Computed values

PBEsol gives Bi₂O₈WZr in C2, #5 a minimum first-shell distance around Zr of 2.002 angstrom and a first-shell Zr bond distance (max.) of 2.275 angstrom. r²SCAN predicts that HfO₆Sr₂Zr in P2₁/c, #14 has a minimum first-shell distance around Zr of 2.094 angstrom and a first-shell Zr bond distance (max.) of 2.103 angstrom. r²SCAN gives CuZr in Cm, #8 a minimum first-shell distance around Zr of 2.664 angstrom and a first-shell Zr bond distance (max.) of 3.339 angstrom. PBE gives O₆Pb₂TiZr in P4mm, #99 (-0.5% uniaxial deformation along [110]) (remark: doubtful) a minimum first-shell distance around Zr of 1.953 angstrom. r²SCAN predicts that Hf₅N₆Zr in P2/m, #10 has a minimum first-shell distance around Zr of 2.306 angstrom and a first-shell Zr bond distance (max.) of 2.310 angstrom.